compound  space group  case  functional  remark  result
Cr₃ZrHf₂N₆  P6̄2m, #189  -  HSEsol  -  calculated bandgap energy 0.00 eV
Al₄Mn₈TiTa₃  Pm3̄m, #221  -  PBEsol  -  electronic density of states near the Fermi level (within about 0.4 eV) 0.747 states/eV per atom; spin polarisation of the electronic states near the Fermi level -75.72 %; highest spin moment of any atom 1.259 Bohr magnetons
FeLaKCl₆  P312, #149  on the lattice of KYFeCl6  PBEsol  -  net magnetization 0.44 Bohr magnetons per atom
Ga4AlAsSb4  Imm2  -  LDA  doubtful: it includes the strain energy of another functional's geometry  ΔHf -0.15 eV per atom
Sc₈B₂N₂Se₃S  C2/m, #12  -  PET-OMAD-S (machine-learned potential)  -  ΔHf -1.44 eV per atom
C28H12F4N4O2S2  P-1  at 4 GPa  PET-MAD-S 1.6+D3(BJ) (machine-learned potential)  -  lowest q = 0 optical phonon frequency ν_opt (minus sign if imaginary) 63.37 1/cm
AlCu₆Zr  P4/mmm, #123  -  PBEsol  -  cell volume per atom 13.2 A^3/atom
C9H6FNO3Se  P-1  -  HSE06+D3  doubtful: two programs disagree under rVV10  a 5.569 Å; b lattice parameter 7.897 Å
Sc2Si4O11  P-1  -  rev-vdW-DF2  -  electron effective mass m* 1.24 m_0
Nb₂PdS₆  C2/m, #12  +2% uniaxial strain along [010], other dimensions held  rev-vdW-DF2  -  electronic density of states near the Fermi level (within about 0.2 eV) 0.145 states/eV per atom
CFN  I4mm, #107  -  PET-MAD-S 1.6+D3(BJ) (machine-learned potential)  without LO-TO splitting  highest Γ-point phonon frequency 2401 1/cm
PbSnLi₈O₈  Amm2, #38  -  GW (G0W0 from HSE06)  -  calculated bandgap energy 4.72 eV